When SrPtTe (P213) is calculated with HSE06 hybrid DFT, the calculated smallest direct gap is 0.45 eV and the calculated band gap including spin-orbit coupling is 0.35 eV.

When rhombohedral VSiO3 (R-3) is calculated with r2SCAN+U, the calculated smallest direct gap is 3.63 eV.

When rhombohedral PbMgO3 (R-3) is calculated with HSE06 hybrid DFT, the calculated smallest direct gap is 2.62 eV.

When monoclinic Ca5Ga6O14 (Cc) is calculated with HSE06 hybrid DFT, the calculated smallest direct gap is 3.76 eV.